| formula | space group | system | theory | remark | result |
|---|---|---|---|---|---|
| chalcopyrite silver aluminium sulfide | - | +1% uniaxial deformation along [001] | PBEsol | without LO-TO splitting | highest phonon wavenumber at q = 0 (without LO–TO splitting) 435 cm-1 |
| La-Rh compound La2Rh | #166 | -2.4% biaxial strain in (0001), no Poisson relaxation | r²SCAN | without LO-TO splitting | highest phonon wavenumber at q = 0 (without LO–TO splitting) 132 cm-1 |
| HfWNb2C4 | Pmmm | - | HSE06 | - | DOS within ~0.2 eV of E_F 0.252 states/eV per atom |
| NiPtSn2 | P-3m1 | - | PBEsol | - | Debye temperature derived from elastic moduli 273.4 K |
| Pt3Se4Te2 | #8 | - | r²SCAN+D3(BJ) | - | E_form -0.42 eV per atom |
| Lu2S3 | R-3 | - | r²SCAN | - | minimum optical phonon frequency ω_min at the Γ point (imaginary modes negative) 71.58 cm-1; ⟨ε_∞⟩ 5.493; long-wavelength index of refraction (isotropic average) 2.344; double refraction (n_e − n_o) -0.123 |
| BaAlBSnO6 | R3 | - | r²SCAN | - | electron effective mass m* 0.48 m_e |
| magnesium tantalum vanadium arsenide Mg4TaVAs6 | #8 | - | HSE06 | - | calculated E_g^dir 1.141 eV |
| Cu2SbPS8 | C2 | - | HSE06+D3(BJ) | - | reciprocal of the direction-averaged inverse hole effective mass 1.131 m_e; Hill shear modulus 8.94 GPa; aggregate Young's modulus Y (VRH) 23.44 GPa; maximum zone-centre phonon frequency ω_max of the modelled cell 633.9 cm-1; ΔH_mix relative to CuPS4 (P-1) and CuSbS4 (P-1) -1.284 meV per atom; ν_H 0.312 |
| La4Se3S3 | Pmc21 | - | HSE06 | - | mean atomic volume 26.6 Å³/atom |
| H3Li3P2 | #6 | - | r²SCAN+D4 | doubtful | mean atomic volume 14.2 Å³/atom |
| ordered Ba0.25Sr0.5Ca0.25Se0.5S0.5 | #10 | - | PBEsol | - | B_0 48 GPa |
| ScMoN3 | Ama2 | - | PBEsol | doubtful | static dielectric constant ε_0 33.9 |
| Ta-Nb compound Ta2Nb7 | #12 | +2% biaxial strain parallel to (100) | r²SCAN | without LO-TO splitting | highest phonon wavenumber at q = 0 (without LO–TO splitting) 196 cm-1 |
| scandium zinc aluminum germanide Sc3ZnAl3Ge2 | #189 | - | LDA | - | mean atomic volume 16.6 Å³/atom |
| BrFSn | #12 | - | rVV10 | - | mean atomic volume 22.7 Å³/atom |